{"formula": "3R-moly disulfide", "xc": "r²SCAN+rVV10", "modulus of elasticity in shear [GPa]": 39, "elastic modulus [GPa]": 96, "measured": "MoS2 (phase not stated): Young's modulus = 270 GPa (2D material)"}
{"formula": "La₃InN₂ (11-23)", "sg": "P6₃/mmc, #194", "xc": "r2SCAN", "surface energy [J m⁻²]": 0.75}
{"formula": "Sc₁₈Zr₆TaAl₁₅C₃₂", "sg": "Cm, #8", "xc": "r2SCAN", "heat of formation [eV per atom]": -0.64}
{"formula": "MgTaOsIr (111)", "sg": "F-43m, #216", "xc": "r2SCAN", "remark": "may be polar", "surface energy [J m⁻²]": 3.16}
{"formula": "Co₂HfGe", "sg": "P6₃/mmc, #194", "xc": "the RPA on formation and cohesion (on r²SCAN's orbitals)", "RPA atomization energy per atom [eV per atom]": 5.01}
{"formula": "SnWO4", "sg": "I41/amd", "xc": "HSE06", "calculated electronic band gap [eV]": 3.47, "measured": "SnWO4 (β (cubic), P213): band gap = 2.7 eV (direct, approximate)"}
{"formula": "Mn4Rh3Pd2Cd3", "sg": "P4/mmm", "xc": "r2SCAN", "compression modulus [GPa]": 110}
{"formula": "enargite-type copper selenophosphate", "xc": "HSE06", "heat of formation [eV per atom]": -0.28}
{"formula": "Cu₃TiTe₄", "sg": "P-42m, #111", "xc": "r²SCAN+rVV10", "heat of formation [eV per atom]": -0.32}
{"formula": "TlCu₃S₂ (001)", "sg": "C2/m, #12", "xc": "the study of adsorption in HSE06 (starting from r²SCAN+rVV10's structures)", "adsorption energy E_ads of CO calculated with the HSE06 hybrid functional [eV]": -0.04}
{"formula": "BaHoCuS3", "sg": "Cmcm", "xc": "HSE06", "remark": "4f levels left out", "calculated lowest direct bandgap [eV]": 2.38, "bandgap calculated with spin–orbit coupling (SOC) [eV]": 2.11}
{"formula": "Ni₆Mo₂Sb₂O₁₇", "sg": "P-1, #2", "xc": "r²SCAN+U+rVV10", "compression modulus [GPa]": 87}
{"formula": "calcium monoaluminate (101)", "sg": "P2₁/m, #11", "xc": "r2SCAN", "surface energy [J m⁻²]": 1.38}
{"formula": "BaCu₃", "sg": "R3m, #160", "xc": "r2SCAN", "theoretical density [g/cc]": 5.93, "decomposition energy (negative if stable) [meV atom⁻¹]": 153, "E_coh [eV per atom]": 3.31, "D(E_F) [per eV per atom]": 0.51}
{"formula": "La3Si2", "sg": "P4/mbm", "xc": "r2SCAN", "modulus of elasticity in shear [GPa]": 32, "elastic modulus [GPa]": 81}
{"formula": "CuPtO₂", "sg": "Pmna, #53", "xc": "r2SCAN", "heat of formation [eV per atom]": -0.67}